Simulation summary

## CaAuCsTe2 (space group Cmme)
r2SCAN results
remark: without LO-TO splitting
highest Γ-point phonon frequency: 233 cm⁻¹

## BiSrBaI (space group R3m)
PBEsol results
formation energy from the elements: -1.37 eV atom⁻¹

## NaBrCl2 (space group P6_3/mmc)
PBEsol results
ε(0): 7.8

## Al2WO6 (space group P-31m)
r2SCAN results
hole effective mass (harmonic mean over directions): 0.820 m_0

## Ga2CuHf (space group P4/mmm)
HSE06 results
lowest zone-center optical phonon frequency (negative if imaginary): 93.05 cm⁻¹

## Ba2SrSO6 (space group Fm-3m), at 1.5 GPa
LDA results
calculated E_g: 3.79 eV

## ZnCd2MgO4 (space group R3m), strained +5.4% in shear between [0001] and [11-20]
MACE-MPA-0 (machine-learned potential) results
E_strain: 2.170 meV/atom
shear stress τ: 0.890 GPa

## Zn2Cd4SeS3Te2 (space group C2), (001) in-plane biaxial strain of -4.5%, no out-of-plane cell relaxation
r2SCAN results
lowest zone-center optical phonon frequency (negative if imaginary): 17.82 cm⁻¹

## Ag3Pt2Y (space group Imm2)
r²SCAN+SOC results
density of states within about 0.2 eV of the Fermi energy: 0.275 states/eV per atom

## PtCo (space group Pmma)
PBEsol results
remark: not the ground state
compression modulus: 247 GPa

## Al3As2Sb (space group P3m1)
LDA results
calculated lowest direct bandgap: 0.755 eV

## AlCrH6 (space group R-3)
BEEF-vdW results
formation energy from the elements: 0.16 eV atom⁻¹